Ru(cyclo[C(CHCH3)CHCHCHCH])(dmpd) adsorbed on Ru(0001), dmpd: 2,4-dimethylpentadienyl by rev-vdW-DF2 (remark: this method missed its lab check) -> formation energy, ΔE_form, using solid Ru, CH4 gas and H2 gas as references 10.48 eV